{"compound": "HfAuN", "space_group": "I4/mmm, #139", "method": "HSE06", "calculated electronic band gap [eV]": 0.00}
{"compound": "Cd4S3Te", "space_group": "R3m, #160", "system": "(11-20) face, film thickness 10.6 Å", "method": "HISS+SOC", "calculated electronic band gap [eV]": 2.11}
{"compound": "LaYS2", "space_group": "R-3m, #166", "system": "(11-20) face, film thickness 7.9 Å", "method": "HSE06", "calculated electronic band gap [eV]": 0.00}
{"compound": "Y3NiIn5", "system": "(10-10) film, about 13 Å thick (on the ordered crystal's own axes)", "method": "PBEsol", "calculated electronic band gap [eV]": 0.00}
{"compound": "TaGe2", "space_group": "Fmmm, #69", "experiment": "TaGe2 (phase not stated): band gap = 0 eV (metallic, no gap)", "method": "HSE06", "calculated electronic band gap [eV]": 0.00}
{"compound": "Ba2Pb4HfO8", "space_group": "I4/mmm, #139", "method": "r²SCAN", "calculated electronic band gap [eV]": 1.24}
{"compound": "HfZrMo4O16", "space_group": "C2/m, #12", "method": "HSE06+D3(BJ)", "calculated electronic band gap [eV]": 4.37}
{"compound": "Y2SiS", "space_group": "I41/amd, #141", "system": "(110) face, film thickness 9.9 Å", "method": "optB88-vdW", "calculated electronic band gap [eV]": 0.00}